reconstructed bare monoclinic HfO2(001) with O then replaced by 2 Cl at 5.7 per nm², recoil ejection of HfCl4 from the surface, kick along the outward normal to the group HfCl4 as a whole with ligands that it shared with its neighbours, which has 1 Hf-O and 2 Cl-Hf bonds to the surface and whose Hf lies 1.98 Å below the highest atom, 1.06 nm² cell at 0 K | r2SCAN meta-GGA | mean Bader charge on the bonded O neighbors before the kick -1.29 e
rearranged form of amorphous Al2O3 with F, recoil ejection of AlF2 from the surface, kick along the outward normal to the group AlF2 as a whole with ligands that it shared with its neighbours, which has 4 Al-O and 2 F-Al bonds to the surface and whose Al lies 2.99 Å below the highest atom, 1.11 nm² cell at 0 K | r2SCAN meta-GGA (remark: a learned potential made the glass) | mean Bader charge on the bonded O neighbors before the kick -1.65 e